{"formula": "monoclinic magnesium hafnium sulfide (MgHf3S6)", "sg": "C2/m", "case": "wavelength: 633, thickness: 10", "xc": "r²SCAN+rVV10", "a*": 1, "colour coordinate b*": -24, "chroma √(a*² + b*²)": 24, "flat-surface absorptance averaged over the solar spectrum [%]": 62, "light transmittance τ_v of a layer of thickness 10 nm under daylight illumination [%]": 89, "width of the hyperbolic energy window [eV]": 0.77}
{"formula": "cubic lithium copper silicide (LiCu2Si)", "sg": "Fm-3m", "case": "wavelength: 633, thickness: 10", "xc": "PBEsol", "a*": 2, "colour coordinate b*": -25, "chroma √(a*² + b*²)": 25, "flat-surface absorptance averaged over the solar spectrum [%]": 31, "light transmittance τ_v of a layer of thickness 10 nm under daylight illumination [%]": 57, "width of the hyperbolic energy window [eV]": 0.00}